Calculated properties

[r²SCAN] 2H-aluminum nitride, Ti_Al-Zn_Al, charge 0 (remark: such values missed their lab check, which had only other elements): initial-state Al 2p BE shift vs. pristine bulk (one atom at 3.9 Å from the defect center, lower-valued of 2 distinct environments there) = -0.22 eV, initial-state ΔEB(Al 2p) w.r.t. perfect crystal (one atom at r = 3.9 Å from defect center, higher-valued of 2 site types at this r) = 0.18 eV, initial-state Al 2p core-level binding-energy shift relative to the perfect crystal, averaged over 2 atoms 4.1 Å from the defect center = -0.27 eV, initial-state Al 2p core-level binding-energy shift relative to the perfect crystal, averaged over 2 atoms 4.4 Å from the defect center = -0.24 eV
[r²SCAN] α-alumina, Ir_i defect, charge +1 (remark: such values missed their lab check, which had only other elements): Al 2p initial-state CLS (binding-energy scale, perfect-crystal reference) of one atom at a distance of 3.1 Å from the defect centre = 0.55 eV